Computed values

r2SCAN gives monoclinic Ca4Al2Si2O11 in C2, no. 5 a distance to the next valence band of 0.01 eV.
r2SCAN gives trigonal CeTh2O6 in P-3m1, no. 164 a distance to the next valence band of 0.04 eV.
r2SCAN+rVV10 gives tetragonal RbTl2I3 in I4/mmm, no. 139 a distance to the next valence band of 0.11 eV.
r2SCAN predicts that orthorhombic Y2TiSnO7 in Imma, no. 74 has a distance to the next valence band of 0.00 eV.
r2SCAN+rVV10 gives orthorhombic Ba3GaSb3 in Cmce, no. 64 a distance to the next valence band of 0.01 eV.
r2SCAN gives triclinic BaSbF7 in P-1, no. 2 a distance to the next valence band of 0.15 eV.
r2SCAN predicts that CuPdScO4 in Imma has a distance to the next valence band of 0.00 eV.
r2SCAN+rVV10 predicts that tetragonal Tl2CdI2Cl2 in I4/mmm, no. 139 has a distance to the next valence band of 0.01 eV.
r2SCAN+rVV10 predicts that monoclinic C7H10O5 in P21, no. 4 has a distance to the next valence band of 0.00 eV.
r2SCAN predicts that rhombohedral ordered Mg0.5Hg0.5S in R-3m, no. 166 has a distance to the next valence band of 0.00 eV.
r2SCAN predicts that Li4PdZrO6 in C2 has a distance to the next valence band of 0.12 eV.
r2SCAN+rVV10 predicts that trigonal SrI2·6H2O in P321, no. 150 has a distance to the next valence band of 0.00 eV.
r2SCAN gives tetragonal LaYCu2O2Te2 in P4mm, no. 99 a distance to the next valence band of 0.00 eV.
r2SCAN+rVV10 predicts that Ca2SeCl2 in R-3m has a distance to the next valence band of 0.00 eV.
r2SCAN gives K2TiHF7 in P21/m a distance to the next valence band of 0.00 eV.
r2SCAN gives BiNbO4 in P-1 a distance to the next valence band of 0.30 eV.
r2SCAN predicts that monoclinic Sr2Pt(OH)8 in P21/c, no. 14 has a distance to the next valence band of 0.00 eV.
r2SCAN+rVV10 predicts that monoclinic C8H6Cl3NO in Pc, no. 7 has a distance to the next valence band of 0.00 eV.
r2SCAN+rVV10 gives tetragonal TlBr2 in I41/a, no. 88 a distance to the next valence band of 0.03 eV.
r2SCAN+rVV10 predicts that triclinic Tl2GeSe3 in P-1, no. 2 has a distance to the next valence band of 0.07 eV.
r2SCAN+rVV10 predicts that monoclinic C5H8BF3N2 in P21/m, no. 11 has a distance to the next valence band of 0.77 eV.
r2SCAN+rVV10 gives orthorhombic SrCaMgSbAs in Cmc21, no. 36 a distance to the next valence band of 0.01 eV.
r2SCAN gives monoclinic LiGeTaO5 in P21/c, no. 14 a distance to the next valence band of 0.00 eV.
r2SCAN+rVV10 predicts that orthorhombic Na2PbAt4 in Cmmm, no. 65 has a distance to the next valence band of 0.37 eV.